Computed values

vacuum-separated Hf$_{0.5}$Zr$_{0.5}$O$_{2}$ (111) slab containing 5 cation layers and constructed from the monoclinic structure (space group P21/c), Hf/Zr alternating plane by plane, after adsorption of 4 H$_{2}$O per side per 49 Å² cell by r2SCAN+rVV10 (remark: not checked against measurements) -> surface stress σ$_{s}$ parallel to the 7.29 Å side of the cell (+ tensile, − compressive) 1.23 N/m, transverse surface stress (90° to the 7.29 Å cell axis, tensile > 0) -0.61 N/m, abs. shear surface stress (along the 7.29 Å cell axis) 0.34 N/m